Simulation summary

## Cd3Zn2SSe4 (#44), +1.5% biaxial strain in the (001) plane
M06 results
remark: doubtful: the k-mesh, or the interpolation on it, may be too coarse
calculated lowest direct band-gap energy E_dir: 2.143 eV